Simulation summary

Formula; Symmetry; Functional; Result
Hf₃Pd₂Pt; P2₁/m; DFT-r2SCAN; "mean Bader basin volume V_Bader of Hf 14.0 Å^3; mean Bader basin volume V_Bader of Pd 22.1 Å^3; mean Bader basin volume V_Bader of Pt 25.1 Å^3"
Sr₇ZrSi₆O₂₁; R3̄; DFT-r2SCAN; "mean Bader basin volume V_Bader of Sr 17.7 Å^3; mean Bader basin volume V_Bader of Zr 9.9 Å^3; mean Bader basin volume V_Bader of Si 2.8 Å^3; mean Bader basin volume V_Bader of O 17.0 Å^3"
rhabdophane-type samarium phosphate; P6₄22; DFT-r2SCAN; "mean Bader basin volume V_Bader of Sm 15.5 Å^3; mean Bader basin volume V_Bader of P 2.8 Å^3; mean Bader basin volume V_Bader of O 15.9 Å^3"
Bi₃CrO₇; C222₁; r²SCAN+U; "mean Bader basin volume V_Bader of Bi 16.3 Å^3; mean Bader basin volume V_Bader of Cr 7.4 Å^3; mean Bader basin volume V_Bader of O 13.1 Å^3"
C6H2O2N2Cl2; P-1; r²SCAN+rVV10; "mean Bader basin volume V_Bader of C 9.2 Å^3; mean Bader basin volume V_Bader of H 6.2 Å^3; mean Bader basin volume V_Bader of O 14.4 Å^3; mean Bader basin volume V_Bader of N 11.5 Å^3; mean Bader basin volume V_Bader of Cl 28.4 Å^3"
AgBF4; Pnma; DFT-r2SCAN; "mean Bader basin volume V_Bader of Ag 18.5 Å^3; mean Bader basin volume V_Bader of B 1.0 Å^3; mean Bader basin volume V_Bader of F 12.8 Å^3"
C22H16F6N4O8S2U; P-1; r²SCAN+rVV10; "mean Bader basin volume V_Bader of N 13.2 Å^3; mean Bader basin volume V_Bader of H 6.1 Å^3; mean Bader basin volume V_Bader of U 15.2 Å^3; mean Bader basin volume V_Bader of C 9.6 Å^3; mean Bader basin volume V_Bader of O 17.0 Å^3; mean Bader basin volume V_Bader of S 4.8 Å^3"
Ca2Pd15Ag2; R-3m; DFT-r2SCAN; "mean Bader basin volume V_Bader of Ca 13.8 Å^3; mean Bader basin volume V_Bader of Pd 17.5 Å^3; mean Bader basin volume V_Bader of Ag 16.9 Å^3"
Sr₃Zn₃In; C2/m; DFT-r2SCAN; "mean Bader basin volume V_Bader of Sr 23.5 Å^3; mean Bader basin volume V_Bader of Zn 33.7 Å^3; mean Bader basin volume V_Bader of In 34.1 Å^3"
FeCoIr₆; P4/mmm; DFT-r2SCAN; "mean Bader basin volume V_Bader of Fe 8.9 Å^3; mean Bader basin volume V_Bader of Co 9.2 Å^3; mean Bader basin volume V_Bader of Ir 15.2 Å^3"
Pd8Pt2Cu; C2/m; DFT-r2SCAN; "mean Bader basin volume V_Bader of Pd 14.7 Å^3; mean Bader basin volume V_Bader of Pt 16.5 Å^3; mean Bader basin volume V_Bader of Cu 11.2 Å^3"
Ti₃CS; Cmcm; DFT-r2SCAN; "mean Bader basin volume V_Bader of Ti 10.5 Å^3; mean Bader basin volume V_Bader of C 13.4 Å^3; mean Bader basin volume V_Bader of S 19.5 Å^3"
SrRhZnIn; R3m; DFT-r2SCAN; "mean Bader basin volume V_Bader of Sr 21.6 Å^3; mean Bader basin volume V_Bader of Rh 27.4 Å^3; mean Bader basin volume V_Bader of Zn 18.4 Å^3; mean Bader basin volume V_Bader of In 29.9 Å^3"
Ni₃Fe(PO₄)₄; Pm; r²SCAN+U; "mean Bader basin volume V_Bader of Ni 8.2 Å^3; mean Bader basin volume V_Bader of Fe 7.6 Å^3; mean Bader basin volume V_Bader of P 2.8 Å^3; mean Bader basin volume V_Bader of O 13.5 Å^3"
Zr8Pd3Zn; P4/mmm; DFT-r2SCAN; "mean Bader basin volume V_Bader of Zr 18.0 Å^3; mean Bader basin volume V_Bader of Pd 23.5 Å^3; mean Bader basin volume V_Bader of Zn 21.0 Å^3"
Ag2Sc2TiS6; P-31m; DFT-r2SCAN; "mean Bader basin volume V_Bader of Ag 18.3 Å^3; mean Bader basin volume V_Bader of Sc 9.7 Å^3; mean Bader basin volume V_Bader of Ti 9.1 Å^3; mean Bader basin volume V_Bader of S 25.1 Å^3"
BaPd4SnP2; P4/mmm; DFT-r2SCAN; "mean Bader basin volume V_Bader of Ba 26.5 Å^3; mean Bader basin volume V_Bader of Pd 19.1 Å^3; mean Bader basin volume V_Bader of Sn 18.7 Å^3; mean Bader basin volume V_Bader of P 21.1 Å^3"
CaSc₂Au₄In; R3̄m; DFT-r2SCAN; "mean Bader basin volume V_Bader of Ca 12.4 Å^3; mean Bader basin volume V_Bader of Sc 11.5 Å^3; mean Bader basin volume V_Bader of Au 27.0 Å^3; mean Bader basin volume V_Bader of In 18.2 Å^3"
RhIrAl₂; P4/mmm; DFT-r2SCAN; "mean Bader basin volume V_Bader of Rh 21.0 Å^3; mean Bader basin volume V_Bader of Ir 23.2 Å^3; mean Bader basin volume V_Bader of Al 4.5 Å^3"
KLiCN2; P2/c; DFT-r2SCAN; "mean Bader basin volume V_Bader of K 20.1 Å^3; mean Bader basin volume V_Bader of Li 3.3 Å^3; mean Bader basin volume V_Bader of C 6.3 Å^3; mean Bader basin volume V_Bader of N 19.5 Å^3"
Ag2Zn8Al; C2/m; DFT-r2SCAN; "mean Bader basin volume V_Bader of Ag 17.7 Å^3; mean Bader basin volume V_Bader of Zn 14.6 Å^3; mean Bader basin volume V_Bader of Al 12.1 Å^3"
Sr₂CdTcO₆; P1̄; DFT-r2SCAN; "mean Bader basin volume V_Bader of Sr 16.5 Å^3; mean Bader basin volume V_Bader of Cd 13.4 Å^3; mean Bader basin volume V_Bader of Tc 8.8 Å^3; mean Bader basin volume V_Bader of O 13.3 Å^3"
Sr₃Al₂Ge₄; C2/m; DFT-r2SCAN; "mean Bader basin volume V_Bader of Sr 20.4 Å^3; mean Bader basin volume V_Bader of Al 16.0 Å^3; mean Bader basin volume V_Bader of Ge 33.7 Å^3"
Er₅Rh₄Ge₁₀; P4/mbm; DFT-r2SCAN; "mean Bader basin volume V_Bader of Er 15.9 Å^3; mean Bader basin volume V_Bader of Rh 19.8 Å^3; mean Bader basin volume V_Bader of Ge 19.6 Å^3"